Within PBE0-D3(BJ)//ωB97X-D3(BJ), the RC of the gas-phase abstraction step H + Zr(N(CH3)2)4 → H2 + Zr(CH3NCH2)(N(CH3)2)3 (doublet state) (remark: not checked against measurements) is found to have a relative enthalpy ΔH at 298 K (isolated reactants taken as zero) of -39.5 kJ mol⁻¹.

Within r²SCAN-D4//ωB97X-D3(BJ) (ωB97X-V for some structures), the reactant complex of the gas-phase oxidative addition Ru(C6H6) + SiHCl3 → RuH(SiCl3)(C6H6) (triplet) (remark: not checked against measurements) is found to have a relative enthalpy ΔH at 298 K (isolated reactants taken as zero) of -14.7 kJ mol⁻¹.

Within ωB97M-V//ωB97X-D3(BJ), the product complex of the gas-phase protolysis Cu(iPr-amd) + CH3CH(CH3)OH → Cu(CH3CH(CH3)O) + HiPr-amd (singlet; HiPr-amd: N,N'-diisopropylacetamidine, iPr-amd: N,N'-diisopropylacetamidinate) (remark: not checked against measurements) is found to have a relative enthalpy ΔH at 298 K (isolated reactants taken as zero) of -144.3 kJ mol⁻¹.

Within PBE0-D3(BJ)//ωB97X-D3(BJ), the exit-channel complex of the protolysis Hf(CH3O)4(g) + HCOOH(g) → Hf(CH3O)3(HCOO)(g) + CH3OH(g) (spin-zero state) (remark: not checked against measurements) is found to have a relative enthalpy ΔH at 298 K (isolated reactants taken as zero) of -94.7 kJ mol⁻¹.

the reactant complex of the gas-phase abstraction Ni(Me-amd)2 + H → Ni(CH3NC(CH3)NCH2)(Me-amd) + H2 (doublet; Me-amd: N,N'-dimethylacetamidinate) was studied in r²SCAN-D4//ωB97X-D3(BJ) (remark: not checked against measurements), where its relative enthalpy ΔH at 298 K (isolated reactants taken as zero) equals -135.3 kJ mol⁻¹.

the reactant complex of the gas-phase abstraction Ru(PhEt)(chd) + F → Ru(cyclo[CH2CHCHCHCHCH])(PhEt) + HF (doublet; PhEt: ethylbenzene, chd: 1,3-cyclohexadiene) was studied in PBE0-D3(BJ)//ωB97X-D3(BJ) (remark: not checked against measurements), where its relative enthalpy ΔH at 298 K (isolated reactants taken as zero) equals -232.7 kJ mol⁻¹.

the reactant complex of the gas-phase oxidative addition Ru(CH2CHCH2)2 + NH3 → RuH(CH2CHCH2)2(NH2) (singlet) was studied in PW6B95-D3(BJ)//ωB97X-D3(BJ) (remark: not checked against measurements), where its relative enthalpy ΔH at 298 K (isolated reactants taken as zero) equals -86.6 kJ mol⁻¹.

Within r²SCAN-D4//ωB97X-D3(BJ), the reactant complex of the gas-phase addition W((CH3)3CN)2(N(CH3)2)2 + CH3OH → W((CH3)3CNH)((CH3)3CN)(N(CH3)2)2(CH3O) (spin-zero state) (remark: not checked against measurements) is found to have a relative enthalpy ΔH at 298 K (isolated reactants taken as zero) of -28.1 kJ mol⁻¹.

Within PW6B95-D3(BJ)//ωB97X-D3(BJ), an intermediate of the gas-phase protolysis Ru(CH2CHCH2)2(cod) + HCl → Ru(CH2CHCH2)(cod)Cl + CH3CHCH2 (singlet, whose only reacting bonds are the old Ru-C and the new H-C; cod: 1,5-cyclooctadiene) (remark: not checked against measurements) is found to have a relative enthalpy ΔH at 298 K (isolated reactants taken as zero) of 58.9 kJ mol⁻¹.

the product complex of the gas-phase ligand exchange Cu(acac)2 + Al(C2H5)3 → Cu(C2H5)(acac) + Al(C2H5)2(acac) (doublet; acac: acetylacetonate) was studied in PW6B95-D3(BJ)//ωB97X-D3(BJ) (remark: not checked against measurements), where its relative enthalpy ΔH at 298 K (isolated reactants taken as zero) equals -153.0 kJ mol⁻¹.